Computed values

compound; system; theory; remark; energy of molecular adsorption, with negative values meaning bound [eV]
a-SiO₂ slab with 4.1 surface OH per nm²; phenol adsorbed, 1.45 nm² cell; ωB97M-V//r2SCAN+rVV10; "not checked against measurements; one patch of a glass that a learned potential made; the reference surface relaxed to a lower form; the slab has a lower form"; -1.16
a-Si₃N₄ with 4.3 NH₂/nm² and 4.3 NH/nm²; "MoO2Br2 adsorbed on a full inhibitor layer of acetic acid (bound by AcOH + NH2* → C2H3O2* + NH3; 4.3 per nm²), less one molecule per cell,, 1.16 nm² cell"; optB88-vdW//r2SCAN+rVV10; "not checked against measurements; one patch of a glass that a learned potential made; the slab has a lower form"; -1.30
bare molybdenum(110); "MoOCl4 adsorbed on a full inhibitor layer of 3-hexyne (bound by hexyne → C6H9* + ½ H2; 3.3 per nm²), 1.54 nm² cell"; optB88-vdW//r2SCAN+rVV10; "not checked against measurements; the adsorbed precursor is ionized, so this holds only at about one per cell"; -1.81
bare ruthenium(0001); "(benzene)(1,3-cyclohexadiene)ruthenium adsorbed on a full inhibitor layer of bis(dimethylamino)dimethylsilane (bound by SiMe2(NMe2)2 → SiC6H17N2* + ½ H2; 1.9 per nm²), less one molecule per cell,, 1.57 nm² cell"; r2SCAN+rVV10; not checked against measurements; -2.06
a-Al₂O₃ slab with 7.2 surface OH per nm²; "dicarbonyl(methylcyclopentadienyl)(nitrosyl)molybdenum adsorbed on a full inhibitor layer of acetic acid (bound by AcOH + OH* → C2H3O2* + H2O; 5.4 per nm²), 1.11 nm² cell"; HSE06-D3(BJ)//r2SCAN+rVV10; "not checked against measurements; one patch of a glass that a learned potential made; the reference layer relaxed to a lower form; the slab has a lower form"; -0.65
bare tungsten(110); "Mo(C6H6)2 adsorbed on a full inhibitor layer of butanethiol (bound by BuSH → C4H9* + S* + ½ H2; 2.7 per nm²), less one molecule per cell,, 1.48 nm² cell"; optB88-vdW//r2SCAN+rVV10; "not checked against measurements; a structure isn't fully relaxed; the inhibitors move aside, over an unknown barrier"; -2.66
bare copper(111); "RuO4 adsorbed on a full inhibitor layer of 1-hexyne (bound by BuCCH → C6H9* + ½ H2; 6.1 per nm²), less one molecule per cell,, 1.48 nm² cell"; rev-vdW-DF2//r2SCAN+rVV10; "not checked against measurements; the inhibitors move aside, over an unknown barrier"; -2.69
a-TiO₂ slab with 4.1 surface OH per nm²; "tricarbonyl(trimethylenemethane)ruthenium adsorbed on a full inhibitor layer of butanethiol (bound by BuSH + OH* → C4H9S* + H2O; 2.7 per nm²), 1.46 nm² cell"; optB88-vdW//r2SCAN+rVV10; "not checked against measurements; one patch of a glass that a learned potential made"; -0.95
a-HfO₂ slab with 6.7 surface OH per nm²; "dimethylbis(methylcyclopentadienyl)hafnium adsorbed on a full inhibitor layer of bis(dimethylamino)dimethylsilane (bound by SiMe2(NMe2)2 + H* → SiC4H12N* + C2H7N; 1.7 per nm²), less one molecule per cell,, 1.19 nm² cell"; ωB97M-V//r2SCAN+rVV10; "not checked against measurements; one patch of a glass that a learned potential made"; -1.44
clean TiN(100); benzoic acid adsorbed, 1.16 nm² cell; rev-vdW-DF2//r2SCAN+rVV10; not checked against measurements; -1.44
hydroxylated (0001) surface of hexagonal La₂O₃ with 10.0 OH groups per nm²; HfCl4 adsorbed, 1.20 nm² cell; rev-vdW-DF2//r2SCAN+rVV10; "not checked against measurements; includes a rearrangement of the surface; the slab has a lower form; the surface has many forms, and lower ones may exist"; -3.44
bare NiAl(110); Mo(CO)6 adsorbed, 0.92 nm² cell; r2SCAN+rVV10; not checked against measurements; -0.91